Calculated properties

low-cristobalite SiO2(101) (single-silanol coverage: 4.9 nm⁻²), band of the Zn-C stretch of CH2 bonded to C and Zn (mixed with the bend of OH bonded to Hf and Si; one mode per cell) at the reacting site after the step Hf-O-H* + ZnEt2 → Hf-O-ZnEt* + C2H6 (earlier: HfCl4 binds at O-H and loses Cl as HCl, then H2O replaces the grafted group's Cl with OH, releasing HCl (three times)), 1.6 nm² cell | rev-vdW-DF2 (remark: such values missed their lab check in r2SCAN+rVV10; the product may have lower forms; less sure, as it couples to atoms that were held) | ω_harm: 490 cm-1